| formula | system | method | remark | ε(+2/0) − E_VBM (monolayer WS2) [eV] |
|---|---|---|---|---|
| S on O's site near the interface of amorphous HfO2 on monolayer WS2 | 6.0 Å into the amorphous HfO2 from interface 1, at a site bonded to 3 Hf | TASK | one site in one model; the same calculation in HSE06 missed its lab check | 0.36 |